Calculated properties

1. AgZn14Al (Amm2, #38): r2SCAN meta-GGA average Bader volume of Ag 19.3 Å³, average Bader volume of Zn 14.7 Å³, average Bader volume of Al 11.3 Å³
2. PdGeF6 (P-31c, #163): r2SCAN meta-GGA electron occupation of the 4d subshell per palladium atom 8.2, occupied Pd 4d band center relative to the valence band maximum -1.13 eV, electron occupation of the 4s subshell per germanium atom 0.5, occupied Ge 4s band center relative to the valence band maximum -8.28 eV, electron occupation of the 4p subshell per germanium atom 0.7, occupied Ge 4p band center relative to the valence band maximum -5.48 eV
3. Rb2LiYCl6 (Fm-3m, #225): r2SCAN+rVV10 shifted to the HSE06 gap n(0) 1.69, high-frequency dielectric constant 2.84, RI at 589 nm 1.71, Abbe number 44, direct absorption edge (α = 1 μm⁻¹) 6.51 eV, calculated absorption onset relative to the band gap 0.16 eV
4. kagome potassium vanadium antimonide: r2SCAN+rVV10 real part of the dielectric constant at a wavelength of 633 nm 7.8, imaginary part of the dielectric constant at a wavelength of 633 nm 13
5. AgSnF6 (P-1, #2): r2SCAN meta-GGA electron occupation of the 2p subshell per fluorine atom 5.6, occupied F 2p band center relative to the valence band maximum -2.91 eV
6. Hf6InN (R-3, #148): r2SCAN meta-GGA average net Bader charge per Hf atom 0.56 e, average net Bader charge per In atom -1.26 e, average net Bader charge per N atom -2.08 e
7. ScWN3 (P21/m): r2SCAN shifted to the HSE06 gap n(0) 2.75, high-frequency dielectric constant 7.58, RI at 589 nm 3.06, long-wavelength Δn 0.196, birefringence (λ = 589 nm) 0.449, direct absorption edge (α = 1 μm⁻¹) 2.22 eV
8. Mo15Se19 (R-3c, #167): r2SCAN meta-GGA real part of the dielectric constant at a wavelength of 633 nm 12, imaginary part of the dielectric constant at a wavelength of 633 nm 8.4